First-principles data

[HSE06 on r²SCAN geometries] low-density a-InGaZnO4 model with ρ = 4.75 g·cm⁻³, In atom (bonded to 5 O; to 6 O without the defect; 2.42 Å from the defect) at an O vacancy (charge +2; the missing O was bonded to 2 In and 1 Zn; nearest metals In at 2.2 Å, Zn at 2.3 Å, In at 2.4 Å, Ga at 3.2 Å and In at 3.5 Å) (remark: such values missed their lab check, which had only other elements; a learned potential made the glass; includes a lasting rearrangement of the glass; the sign means little, as η is near 1): ¹¹⁵In NMR quadrupolar coupling parameter C_Q = -165 MHz